Simulation summary

With DFT-r2SCAN, we obtain for hexagonal Ga5 Ir1 Sc3(0001) surface in P-62m, no. 189 (terminated by Sc3Ir over 5 Ga and, on the other side, terminated by 5 Ga over Sc3Ir) an average surface energy of the two slab faces of 2.04 J m⁻² and a mean tensile surface stress τ (in-plane average) of 1.0 N/m. Calculations on Heusler Cu2TiAl(100) surface (terminated by 2 Cu over TiAl and, on the other side, terminated by TiAl over 2 Cu) with DFT-r2SCAN yield an average surface energy of the two slab faces of 2.14 J m⁻² and a mean tensile surface stress τ (in-plane average) of 3.2 N/m. With DFT-r2SCAN, we obtain for cubic Mg4 N12 P6 Se1(211) surface in I-43m, no. 217 (terminated by a half-occupied layer of N over N and, on the other side, terminated by a half-occupied layer of N over 2 P) an average surface energy of the two slab faces of 2.12 J m⁻² and a mean tensile surface stress τ (in-plane average) of -0.1 N/m. With DFT-r2SCAN, we obtain for hexagonal Al3 Ru1 Zr2(10-11) surface in P63/mmc, no. 194 (terminated by Zr over 2 Al and, on the other side, terminated by Zr over Al) an average surface energy of the two slab faces of 1.96 J m⁻² and a mean tensile surface stress τ (in-plane average) of 1.4 N/m. Calculations on the (101) surface of La4SiAs2 in I-42d (ending in half a plane of As over LaAs) with r2SCAN+rVV10 yield an average surface energy of the two slab faces of 1.10 J m⁻² and a mean tensile surface stress τ (in-plane average) of 0.2 N/m. With DFT-r2SCAN, we obtain for monoclinic Ga3 Rh1 Y2(100) surface in Cm, no. 8 (terminated by Y over RhGa and, on the other side, terminated by Y over Ga) an average surface energy of the two slab faces of 1.51 J m⁻² and a mean tensile surface stress τ (in-plane average) of 2.1 N/m. With DFT-r2SCAN, we obtain for tetragonal Ca1 Ge3 Ni5(101) surface in P4/mbm, no. 127 (terminated by a half-occupied layer of Ni over 2 Ni and NiGe2) an average surface energy of the two slab faces of 1.51 J m⁻² and a mean tensile surface stress τ (in-plane average) of 1.0 N/m. Calculations on cubic Hf3 N1 Ta1(110) surface in Pm-3m, no. 221 (terminated by HfTaN over 2 Hf and, on the other side, terminated by 2 Hf over HfTaN) with DFT-r2SCAN yield an average surface energy of the two slab faces of 2.67 J m⁻² and a mean tensile surface stress τ (in-plane average) of 1.7 N/m. Calculations on hexagonal Ni1 Pt2 Y3 Zn3(0001) surface in P-62m, no. 189 (terminated by Pt2Zn3 over Y3Ni and, on the other side, terminated by Y3Ni over Pt2Zn3) with DFT-r2SCAN yield an average surface energy of the two slab faces of 1.43 J m⁻² and a mean tensile surface stress τ (in-plane average) of 0.6 N/m. With DFT-r2SCAN, we obtain for Heusler TbAg2In(111) surface (terminated by Ag over In and, on the other side, terminated by Tb over Ag) an average surface energy of the two slab faces of 1.18 J m⁻² and a mean tensile surface stress τ (in-plane average) of 1.9 N/m. Calculations on orthorhombic La1 Ni1 Si2(010) surface in Cmcm, no. 63 (terminated by a half-occupied layer of La over Ni and, on the other side, terminated by a half-occupied layer of La over Si) with DFT-r2SCAN yield an average surface energy of the two slab faces of 1.64 J m⁻² and a mean tensile surface stress τ (in-plane average) of 0.8 N/m. Calculations on tetragonal Ag2 Al1 Mn1 Se4(110) surface in I-4, no. 82 (terminated by a half-occupied layer of Se over AgAl and, on the other side, terminated by a half-occupied layer of Se over Se and AgMn) with r2SCAN+rVV10 yield an average surface energy of the two slab faces of 0.62 J m⁻² and a mean tensile surface stress τ (in-plane average) of 0.2 N/m. With r2SCAN+rVV10, we obtain for triclinic Ba1 Cu2 S3 Se1 Sn1(010) surface in P1, no. 1 (terminated by a half-occupied layer of Ba over S and, on the other side, terminated by a half-occupied layer of Ba over Se) an average surface energy of the two slab faces of 0.56 J m⁻² and a mean tensile surface stress τ (in-plane average) of 0.4 N/m. Calculations on orthorhombic Fe3 Ga3 Mn2(001) surface in Pmmm, no. 47 (terminated by Mn over Ga and, on the other side, terminated by FeGa over Mn) with DFT-r2SCAN yield an average surface energy of the two slab faces of 1.32 J m⁻² and a mean tensile surface stress τ (in-plane average) of 3.3 N/m. Calculations on hexagonal Al9 Co2 Sr1(0001) surface in P6/mmm, no. 191 (terminated by SrCo2Al3 over 6 Al and, on the other side, terminated by 6 Al over SrCo2Al3) with DFT-r2SCAN yield an average surface energy of the two slab faces of 1.54 J m⁻² and a mean tensile surface stress τ (in-plane average) of 1.4 N/m. With DFT-r2SCAN, we obtain for the (221) surface of TiNb3N4 in Pm-3m (ending in Nb2N2 over TiNbN2 and, on the other side, ending in TiNbN2 over Nb2N2) an average surface energy of the two slab faces of 2.39 J m⁻² and a mean tensile surface stress τ (in-plane average) of 0.2 N/m. With DFT-r2SCAN, we obtain for trigonal Al2 Co2 Si1(10-10) surface in P-3m1, no. 164 (terminated by Si over CoAl and, on the other side, terminated by CoAl over CoAl) an average surface energy of the two slab faces of 2.16 J m⁻² and a mean tensile surface stress τ (in-plane average) of 1.0 N/m. With DFT-r2SCAN, we obtain for cubic Ca1 Li2(110) surface in Fd-3m, no. 227 (terminated by Li over LiCa and, on the other side, terminated by LiCa over Li) an average surface energy of the two slab faces of 0.54 J m⁻² and a mean tensile surface stress τ (in-plane average) of 0.2 N/m. Calculations on hexagonal Fe6 P4 Zr1(0001) surface in P-6m2, no. 187 (terminated by ZrFe3P over Fe3P3 and, on the other side, terminated by Fe3P3 over ZrFe3P) with DFT-r2SCAN yield an average surface energy of the two slab faces of 2.25 J m⁻² and a mean tensile surface stress τ (in-plane average) of -1.1 N/m. Calculations on tetragonal Co13 La6 Sn1(001) surface in I4/mcm, no. 140 (terminated by Sn over 2 La and, on the other side, terminated by 2 La over La) with DFT-r2SCAN yield an average surface energy of the two slab faces of 0.97 J m⁻² and a mean tensile surface stress τ (in-plane average) of -0.4 N/m. Calculations on monoclinic O12 Ru2 Sc1 Sr6(110) surface in C2/m, no. 12 (terminated by a half-occupied layer of O over Sr, O and ScO and, on the other side, terminated by a half-occupied layer of O over Sr) with DFT-r2SCAN yield an average surface energy of the two slab faces of 1.20 J m⁻² and a mean tensile surface stress τ (in-plane average) of 0.7 N/m. With DFT-r2SCAN, we obtain for hexagonal Dy1 Os2(10-11) surface in P63/mmc, no. 194 (terminated by Os over DyOs and, on the other side, terminated by DyOs over Dy) an average surface energy of the two slab faces of 2.34 J m⁻² and a mean tensile surface stress τ (in-plane average) of 3.1 N/m. With DFT-r2SCAN, we obtain for tetragonal Hf1 Si2 Zr2(100) surface in P4/mbm, no. 127 (terminated by Hf over Si and, on the other side, terminated by Si over Zr) an average surface energy of the two slab faces of 2.20 J m⁻² and a mean tensile surface stress τ (in-plane average) of 1.7 N/m. With DFT-r2SCAN, we obtain for tetragonal Eu5 Pb3(110) surface in I4/mcm, no. 140 (terminated by 2 Eu over Pb and, on the other side, terminated by Eu2Pb2 over 2 Eu) an average surface energy of the two slab faces of 0.84 J m⁻² and a mean tensile surface stress τ (in-plane average) of 0.1 N/m.